Simulation summary

formula & space group & method & R(450 nm) [%] & R(550 nm) [%] & R(633 nm) [%] & R(650 nm) [%] \\
\hline
Ni$_2$As & P4/nmm, No. 129 & r2SCAN & 46 & 51 & 55 & 56 \\
PtTi2Se6 & C2/m & r2SCAN+rVV10 & 37 & 36 & 37 & 38 \\
Zr$_2$Ir$_2$Sn & P4/mbm, No. 127 & r2SCAN & 49 & 52 & 52 & 52 \\
TiVAg & I4/mmm & r2SCAN & 60 & 61 & 59 & 60 \\
HgIn$_3$F$_3$ & P2$_1$/m, No. 11 & r2SCAN+rVV10 & 48 & 39 & 38 & 38 \\
YbGa2 & P6/mmm & r2SCAN & 58 & 59 & 51 & 49 \\
Hf$_4$Co$_2$AsP & Pm, No. 6 & r2SCAN & 43 & 45 & 46 & 47 \\
MnFePd$_4$Ga$_2$ & P4/mmm, No. 123 & r2SCAN & 41 & 45 & 53 & 54 \\